First-principles data

[harmonic transition-state theory on rev-vdW-DF2] surface reaction Al(CH3)2Cl_ad → Al(CH3)2_ad + Cl_ad on Al-terminated Al3Ta(110) in the presence of 8.6 coadsorbed C per nm², periodic surface cell of 1.4 square nanometres (remark: this method missed its lab check on clean surfaces' barriers; the layer has a lower arrangement that the search missed; the surface itself rearranges; may include a further rebuilding of the surface; further bonds break past the saddle): log10 of the reaction probability per collision from the gas (300 °C, if the layer doesn't block it) = 0.0